First-principles data

compound & space group & functional & result & measured \\
\hline
Ga$_4$Mn$_3$Ni$_9$ & P4/mmm & r²SCAN & mass per unit volume 8.58 g cm⁻³; energy relative to the most stable decomposition products 7 meV/atom; cohesion energy 4.29 eV per atom; Fermi-level density of states 0.37 per eV per atom & - \\
CaMgPb & Pnma & r2SCAN+rVV10 & mass per unit volume 5.49 g cm⁻³; cohesion energy 2.95 eV per atom; Fermi-level density of states 0.045 per eV per atom & - \\
CaS$_2$Se$_2$Y$_2$ & P2/m & r2SCAN+rVV10 & mass per unit volume 3.91 g cm⁻³; energy relative to the most stable decomposition products 38 meV/atom; cohesion energy 5.52 eV per atom & - \\
two-layer pseudowollastonite (CaO$_3$Si) & C2/c & r²SCAN & mass per unit volume 2.93 g cm⁻³; energy relative to the most stable decomposition products 17 meV/atom; cohesion energy 6.30 eV per atom & density = 2.91 g/cm³ (pseudowollastonite) \\
Dy$_3$CS$_2$ & C2/m & r²SCAN & mass per unit volume 7.98 g cm⁻³; energy relative to the most stable decomposition products -24 meV/atom; Fermi-level density of states 0.25 per eV per atom & - \\
ordered Hf$_{1.5}$Zr$_{0.5}$N & Pm & r²SCAN & mass per unit volume 11.69 g cm⁻³; energy relative to the most stable decomposition products 5 meV/atom; cohesion energy 7.13 eV per atom; Fermi-level density of states 0.40 per eV per atom & - \\
AsRhTi & Pnma & GGA-PBEsol & mass per unit volume 8.52 g cm⁻³; energy relative to the most stable decomposition products -96 meV/atom; Fermi-level density of states 0.17 per eV per atom & - \\
IrNaO$_4$Y & P2$_1$/c & r²SCAN & mass per unit volume 6.86 g cm⁻³; energy relative to the most stable decomposition products 166 meV/atom; cohesion energy 5.41 eV per atom & - \\
Au$_3$Ba$_3$Pd$_2$ & P$\bar{6}$2m & r²SCAN & mass per unit volume 8.39 g cm⁻³; energy relative to the most stable decomposition products 59 meV/atom; cohesion energy 3.75 eV per atom; Fermi-level density of states 0.62 per eV per atom & - \\
B$_4$CaTa & Pbam & r²SCAN & mass per unit volume 6.62 g cm⁻³; energy relative to the most stable decomposition products 171 meV/atom; cohesion energy 6.22 eV per atom; Fermi-level density of states 0.31 per eV per atom & - \\
GaLa$_3$Te$_2$ & Fddd & HSE & mass per unit volume 6.17 g cm⁻³; energy relative to the most stable decomposition products 29 meV/atom & - \\
Rb$_2$Se$_4$W & Pnma & r2SCAN+rVV10 & mass per unit volume 4.83 g cm⁻³; energy relative to the most stable decomposition products -80 meV/atom; cohesion energy 3.96 eV per atom & - \\